We ran DFT-r2SCAN on the (021) surface of LaPr3Ga4O12 [Pm] and found that its surface energy per unit area is 1.41 J/m².
When SnTi8Si7 [#2] is calculated with DFT-r2SCAN, the magnetic moment is 0.00 Bohr magnetons per atom.
We ran r2SCAN+rVV10 on Ag3K3As2 [#166] and found that its crystal density is 4.58 g cm⁻³, its energy above the convex hull of competing phases is -32 meV per atom and its E_coh per atom is 2.72 eV per atom.
When SnNb2C MAX phase is calculated with the Boltzmann equation for a metal (r2SCAN, scaled by Ziman's formula, with PBEsol's spin-orbit correction), the phonon-limited resistivity at 77 K from the Ziman formula (r2SCAN, including any spin-orbit correction) is 2.33 μΩ-cm.
We ran DFT-r2SCAN on YSbO4 [#2] and found that its atomic volume is 12.5 Å³ per atom.
When PdBa2 [#62] is calculated with DFT-r2SCAN, the crystal density is 5.56 g cm⁻³, the energy above the convex hull of competing phases is 81 meV per atom, the E_coh per atom is 3.10 eV per atom and the DOS at the Fermi level is 0.77 per eV per atom.
We ran DFT-r2SCAN on ReSc3O [#12] and found that its middle principal plasma frequency normalised by the highest is 0.94, its total solar absorptance of a smooth, flat surface is 54 %, its T_vis (daylight, 10 nm thick film) is 27 %, its −ε′/ε″ (633 nm) is 0.00, its reflectance R at λ = 633 nm is 45 % and its polarised reflectance contrast ΔR at 633 nm is 3 points.
When Sr3As2O8 [#166] is calculated with ensemble Monte Carlo (on r2SCAN's valleys corrected by HSE06) (remark: with imaginary phonons left out), the average electron transit velocity for the first 50 nm traveled in a 20 kV/cm field is 0.06 10⁷ cm/s and the electron drift velocity under an applied field of 20 kV/cm is 0.063 10⁷ cm/s.
When MoCa6O8 [#225] is calculated with DFT-r2SCAN, the largest local moment is 1.06 μB and the magnetisation μ_0M is 0.00 T.
We ran Boltzmann equation in r2SCAN+rVV10 on ScCu2YTe4 [#156] (temperature: 300) and found that its Tr(κ_L)/3 at 300 K from DFT (r2SCAN) and the Boltzmann transport equation is 3.39 W/m·K, its smallest principal value of the lattice thermal conductivity tensor at 300 K from the Boltzmann transport equation with r²SCAN is 2.62 W/m·K, its ratio of κ_L in the most conductive direction to that in the least conductive at 300 K (Boltzmann transport, r²SCAN) is 1.44, its average frequency-normalised phonon linewidth at 300 K (Boltzmann transport, r2SCAN) is 2.36 % and its r2SCAN BTE coherent share of κ_lat at 300 K is 4.34 %.
We ran DFT-r2SCAN on LaHg6 [P4/mmm] and found that its atomic volume is 26.8 Å³ per atom.
We ran DFT-r2SCAN on YGd3O6 [#148] and found that its r²SCAN fraction of the positive part of CTE(300 K) compensated by modes with γ_i < 0 is 3 % and its α_V/3 at 300 K (r2SCAN, full QHA) is 6.8 ppm/°C.
We ran Boltzmann equation in r2SCAN+U on AlMnBiO5 [#55] (remark: without scattering by spins) and found that its ratio of κ_ph along the most conductive direction to that along the least conductive (300 K, Boltzmann equation, r²SCAN+U) is 1.06, its r2SCAN+U BTE phonon thermal conductivity κ_ph in the direction of poorest heat conduction at 300 K is 4.68 W/m·K and its average lattice thermal conductivity at 300 K (r2SCAN+U) is 4.81 W/m·K.
We ran r2SCAN+rVV10 on Sc2MgO [R-3m] and found that its shear modulus is 42 GPa and its tensile modulus is 108 GPa.
We ran DFT-HSE06 on V4Ba3O13 [#15] and found that its theoretical energy band gap is 4.57 eV.
When ZnAlAsS [Pmn21] is calculated with DFT-HSE06, the electron complexity factor (HSE06) is 1.2, the minimum eigenvalue of the electron effective mass tensor at the HSE06 level is 0.24 m_e, the HSE06 electron effective mass along the heaviest direction is 0.37 m_e, the HSE06 minimum direct CB1–CB2 splitting near the CBM is 0.00 eV, the assured electron complexity factor (HSE06) is 1.1 and the assured m*_DOS,e (HSE06) is 0.30 m_e.
We ran DFT-r2SCAN on double perovskite NbScCa2O6 and found that its shear modulus is 96 GPa and its tensile modulus is 241 GPa.
We ran DFT-r2SCAN on the (02-21) surface plane of InPd3Sr2 [#166] and found that its surface energy per unit area is 0.86 J/m².
When In4Ag2Sc [#123] is calculated with DFT-r2SCAN, the atomic volume is 22.1 Å³ per atom.
We ran r2SCAN+rVV10 on HfKTe2 [#166] (NSP calculation) and found that its crystal density is 6.46 g cm⁻³, its E_coh per atom is 4.20 eV per atom and its DOS at the Fermi level is 0.498 per eV per atom.
We ran r2SCAN+U on Mg2V4O9 [P-1] and found that its largest local moment is 1.44 μB, its magnetisation μ_0M is 0.47 T and its FM stabilisation energy against the most favourable competing order is 7 meV per magnetic atom.
We ran DFT-r2SCAN on AlInCu2TeS3 [#1] and found that its κ_L along the highest-κ direction at 300 K (r2SCAN, BTE) is 5.48 W/m·K.
We ran r2SCAN+rVV10 on Ga2Sb2C4N2H16Se7 [#15] and found that its crystal density is 3.52 g cm⁻³, its energy above the convex hull of competing phases is 19 meV per atom and its E_coh per atom is 3.60 eV per atom.
We ran r2SCAN+rVV10 on NdLiCl4 [#88] and found that its lattice thermal conductivity along the a axis at 300 K from the Boltzmann transport equation with r2SCAN is 1.52 W/m·K, its b-axis κ_l at T = 300 K obtained by solving the BTE with the r²SCAN functional is 1.52 W/m·K, its κ_ph ∥ c (300 K, BTE, r2SCAN) is 1.88 W/m·K, its r2SCAN BTE mean free path Λ_50 at 50% thermal conductivity accumulation at 300 K is 24.4 nm, its directionally averaged lattice thermal conductivity κ_l at 300 K for a monoisotopic composition (Peierls–Boltzmann equation, r2SCAN) is 1.65 W/m·K and its four-phonon contribution to the total scattering rate of heat-carrying phonons at 300 K (BTE, r2SCAN) is 11.0 %.